Calculated properties

wurtzite gallium nitride in P63mc, Pd_Ga defect, charge -1, spin 1, about Cs symmetry, nucleus: Ga with 4 N at 1.90 to 1.96 Å, 3.24 Å from the atom with the most spin, mean of 2 alike by r2SCAN on HSE06 geometries -> nuclear quadrupole coupling constant (NQCC) of gallium-69 -12.7 MHz, net spin within the atom's Voronoi cell 0.002 electrons
monoclinic gallium oxide, In_Ga-Fe_Ga, charge 0, spin 5/2, on the Ga site with 6 O at a mean 2.00 Å and the Ga site with 6 O at a mean 2.00 Å, about C1 symmetry, nucleus: Ga with 4 O at 1.82 to 1.85 Å, 3.35 Å from the atom with the most spin by DD-PBE0 on HSE06 geometries -> nuclear quadrupole coupling constant (NQCC) of gallium-69 12.9 MHz, net spin within the atom's Voronoi cell 0.007 electrons